DFT results

When VCo₂Al₃ [P4/mmm, No. 123] is calculated with r²SCAN, the Im ε_inter at ħω = 3 eV is 13 and the Im ε_inter at ħω = 5 eV is 8.7.
We ran r²SCAN on copper disulfide [Pnnm, No. 58] and found that its Im ε_inter at ħω = 0.5 eV is 14, its Im ε_inter at ħω = 0.75 eV is 13, its Im ε_inter at ħω = 1 eV is 8.4, its Im ε_inter at ħω = 1.25 eV is 5.1, its Im ε_inter at ħω = 1.5 eV is 3.9 and its Im ε_inter at ħω = 2 eV is 1.3.
We ran r²SCAN on Ca₂Rh₅InSi₂ [P4/mbm, No. 127] and found that its Im ε_inter at ħω = 3 eV is 9.4 and its Im ε_inter at ħω = 5 eV is 6.9.
When ZrRhPd [Cmmm, No. 65] is calculated with r²SCAN, the Im ε_inter at ħω = 0.5 eV is 23, the Im ε_inter at ħω = 0.75 eV is 18, the Im ε_inter at ħω = 1 eV is 23, the Im ε_inter at ħω = 1.25 eV is 32, the Im ε_inter at ħω = 1.5 eV is 30 and the Im ε_inter at ħω = 2 eV is 26.
We ran r²SCAN on ScRhPtCu [F-43m, No. 216] and found that its Im ε_inter at ħω = 0.5 eV is 8.7, its Im ε_inter at ħω = 0.75 eV is 41, its Im ε_inter at ħω = 1 eV is 52, its Im ε_inter at ħω = 1.25 eV is 37, its Im ε_inter at ħω = 1.5 eV is 30 and its Im ε_inter at ħω = 2 eV is 26.
When TiNbIrPt [Pmmm] is calculated with r²SCAN, the Im ε_inter at ħω = 3 eV is 21 and the Im ε_inter at ħω = 5 eV is 12.
We ran r²SCAN on Y₂B₄C [Immm, No. 71] and found that its Im ε_inter at ħω = 0.5 eV is 17, its Im ε_inter at ħω = 0.75 eV is 19, its Im ε_inter at ħω = 1 eV is 22, its Im ε_inter at ħω = 1.25 eV is 19, its Im ε_inter at ħω = 1.5 eV is 15 and its Im ε_inter at ħω = 2 eV is 10.
When Hf6ZnSn2 [P-62m] is calculated with r²SCAN, the Im ε_inter at ħω = 0.5 eV is 42, the Im ε_inter at ħω = 0.75 eV is 26, the Im ε_inter at ħω = 1 eV is 20, the Im ε_inter at ħω = 1.25 eV is 19, the Im ε_inter at ħω = 1.5 eV is 21 and the Im ε_inter at ħω = 2 eV is 23.